{"formula": "(510) Co5Fe4Ge surface", "sg": "C2/m, No. 12", "xc": "r2SCAN meta-GGA", "surface formation energy [J/m^2]": 2.4}